Simulation summary

Mn3Sn (P63/mmc), (0001) surface, 6.4 Å film
functional: r2SCAN
remark: doubtful: it includes the strain energy of another functional's geometry
γ_surf: 1.14 J/m^2

L11 PtPd, (11-20) face, 5.6 Å slab
functional: EAM (force field)
γ_surf: 2.19 J/m^2

Al4 Co1 Pt1 (I422)
functional: PBE
atomic volume: 15.3 Å^3/atom

Al1 Ga1 P2 (Pmn21), (100) face, 5.8 Å slab
functional: LDA
EA: 4.80 eV

F2 H1 Na3 (C2/m), (001) face, 12.7 Å slab
functional: SevenNet-l3i5 (machine-learned potential)
γ_surf: 0.40 J/m^2

Al1 Bi1 Ga1 Sb1 (R3m)
functional: PBE
remark: doubtful
VRH shear modulus G: 22.92 GPa
modulus of elasticity (Hill average): 58.04 GPa
c11: 74.81 GPa
c12: 27.86 GPa
c13: 20.94 GPa
c33: 83.15 GPa

CsCl-type RhIn (Pm-3m), (110) surface, 6.8 Å film
functional: WC
remark: doubtful: it includes the strain energy of another functional's geometry
γ_surf: 1.29 J/m^2

Na2TaNbO6 (R3)
functional: HSE06@PBE
calculated energy band gap: 4.56 eV